When an Al4HfNi2Y(010) slab (#38) (8.1 Å thick film) is calculated with DFT-r2SCAN, the N(E) within ~0.2 eV of E_F is 0.522 states/eV per atom. When a S3V2(10-11) slab (#167) (7.0 Å thick film) is calculated with DFT-PBEsol (remark: doubtful), the N(E) within ~0.2 eV of E_F is 0.621 states/eV per atom, the spin polarisation near the Fermi level is 43.13 % and the highest spin moment of any atom is 1.200 μB. We ran DFT (LDA) on a (0001)-cut slab of Al4Ir2Mn (around 13 Å in thickness, indices relative to the ordered structure's axes, outermost Al exchanged for Sn) and found that its N(E) within ~0.2 eV of E_F is 0.616 states/eV per atom, its spin polarisation near the Fermi level is -17.62 % and its highest spin moment of any atom is 2.693 μB. When the (0001) surface of Pt2Cu (P63/mmc) (13.2 Å film) is calculated with PBEsol+SOC (remark: doubtful), the N(E) within ~0.2 eV of E_F is 1.025 states/eV per atom. When a two-dimensional crystal of NiPdTaTe3 (#11) (1 layer thick) is calculated with rVV10, the N(E) within ~0.2 eV of E_F is 0.381 states/eV per atom. We ran HISS on a GaLa5Se4(100) slab (#87) (4.8 Å thick film) and found that its N(E) within ~0.2 eV of E_F is 0.533 states/eV per atom. When AsP (P3m1) is calculated with DFT-r2SCAN, the N(E) within ~0.2 eV of E_F is 0.120 states/eV per atom. We ran SCAN+rVV10 on an AlMgRh2(110) slab (#123) (4.2 Å thick film) and found that its N(E) within ~0.2 eV of E_F is 0.614 states/eV per atom. We ran r2SCAN+SOC on an Ag2La3Zn(110) slab (#123) (7.9 Å thick film) and found that its N(E) within ~0.2 eV of E_F is 0.987 states/eV per atom. When Co2La6N (#12) is calculated with DFT-PBEsol, the N(E) within ~0.2 eV of E_F is 1.058 states/eV per atom, the polycrystalline shear modulus in the Voigt-Reuss-Hill approximation is 9.21 GPa, the E_VRH is 24.80 GPa, the Poisson's ratio (Voigt–Reuss–Hill average) is 0.346, the speed of sound (longitudinal, polycrystalline) is 2.459 km s⁻¹ and the transverse acoustic velocity v_T in polycrystalline form is 1.192 km s⁻¹. When BBe4 (#129) is calculated with BEEF-vdW, the N(E) within ~0.2 eV of E_F is 0.090 states/eV per atom. When a B2W3(101) slab (#127) (5.6 Å thick film) is calculated with DFT-PBEsol, the N(E) within ~0.2 eV of E_F is 0.550 states/eV per atom. We ran TM on BaAuGa2 (R-3m) and found that its N(E) within ~0.2 eV of E_F is 0.695 states/eV per atom and its mean carrier speed at the Fermi energy is 4.590 10⁵ m/s. We ran DFT-HSE06 on Ag2CuAl2 (R3m) and found that its N(E) within ~0.2 eV of E_F is 0.264 states/eV per atom. When a (001) film of Pd3AuSn (about 9 Å thick (on the ordered crystal's own axes)) is calculated with HISS, the N(E) within ~0.2 eV of E_F is 0.338 states/eV per atom. We ran HSEsol on a CuHfPd(100) slab (#107) (8.4 Å thick film) and found that its N(E) within ~0.2 eV of E_F is 0.537 states/eV per atom. We ran SOGGA on a Co4Ni5(100) slab (#139) (3.7 Å thick film) and found that its N(E) within ~0.2 eV of E_F is 1.452 states/eV per atom, its spin polarisation near the Fermi level is -77.61 % and its highest spin moment of any atom is 1.936 μB. When a CuGeP3Si(010) slab (#8) (5.6 Å thick film) is calculated with DFT-HSE06, the N(E) within ~0.2 eV of E_F is 0.262 states/eV per atom. We ran HSE03 on a two-dimensional crystal of HfSbTe4 (#12) (2-layer stack) and found that its N(E) within ~0.2 eV of E_F is 0.337 states/eV per atom. When Ca4Mg (#87) is calculated with TM, the N(E) within ~0.2 eV of E_F is 1.164 states/eV per atom. When PScSr (#129) is calculated with HSE03, the N(E) within ~0.2 eV of E_F is 0.621 states/eV per atom. We ran DFT-HSE06 on an Ag2Cu7(110) slab (#139) (5.8 Å thick film) and found that its N(E) within ~0.2 eV of E_F is 0.218 states/eV per atom. We ran DFT-PBEsol on a (110)-cut slab of GaNiSc2 (around 9 Å in thickness, indices relative to the ordered structure's axes, outermost Ni exchanged for Pd) and found that its N(E) within ~0.2 eV of E_F is 0.772 states/eV per atom. When a Mo3Ti(010) slab (#65) (6.7 Å thick film) is calculated with DFT-HSE06, the N(E) within ~0.2 eV of E_F is 0.995 states/eV per atom. When Ga3IrLa (#107) is calculated with DFT-PBEsol, the N(E) within ~0.2 eV of E_F is 0.581 states/eV per atom. When an ordered Zr0.5Ti0.5N(10-10) slab (#164) (9.0 Å thick film) is calculated with DFT (LDA), the N(E) within ~0.2 eV of E_F is 0.443 states/eV per atom. We ran DFT-PBEsol on the (0001) surface of UPt3 (P63/mmc) (9.9 Å film) and found that its N(E) within ~0.2 eV of E_F is 1.762 states/eV per atom, its spin polarisation near the Fermi level is 80.06 % and its highest spin moment of any atom is 1.605 μB. We ran rev-vdW-DF2 on a CSbTi2(11-20) slab (#166) (4.8 Å thick film) and found that its N(E) within ~0.2 eV of E_F is 0.859 states/eV per atom. We ran DFT-HSE06 on a Co2Fe3Ni(110) slab (#99) (6.9 Å thick film) and found that its N(E) within ~0.2 eV of E_F is 0.260 states/eV per atom, its spin polarisation near the Fermi level is -17.18 % and its highest spin moment of any atom is 3.276 μB. When Cu2La3Sn2 (#71) is calculated with DFT-r2SCAN, the N(E) within ~0.2 eV of E_F is 0.649 states/eV per atom, the spin polarisation near the Fermi level is 34.91 % and the highest spin moment of any atom is 0.163 μB. We ran DFT-PBEsol on RhAl3 (P63/mmc) and found that its N(E) within ~0.2 eV of E_F is 0.211 states/eV per atom. We ran DFT-PBEsol on the (111) surface of Hf2Co6B (Fm-3m) (12.9 Å film) and found that its N(E) within ~0.2 eV of E_F is 0.910 states/eV per atom, its spin polarisation near the Fermi level is -39.27 % and its highest spin moment of any atom is 0.689 μB.